Simulation summary

When Li2TaNbO6 in R-3 (-1.2% uniaxial strain along [0001]) is calculated with HSE06@PBE, the computed band gap is 4.84 eV.